First-principles data

## Mn2CoSi3 in #65
AM05 results
remark: not the ground state
net magnetic moment μ: 0.62 μB/atom

## BiSF in #186
HSE06+D3(BJ) results
remark: doubtful: it includes the strain energy of another functional's geometry
formation energy from the elements: -1.30 eV per atom

## LiZn2AlSe4 in I-4
r2SCAN results
hole conductivity effective mass (directional harmonic mean): 0.446 m₀
G_Hill: 25.29 GPa
Hill-averaged Young's modulus: 65.58 GPa
C11: 74.66 GPa
C12: 43.81 GPa

## ScTi2B6 in #191
HSE06 results
bulk modulus: 246 GPa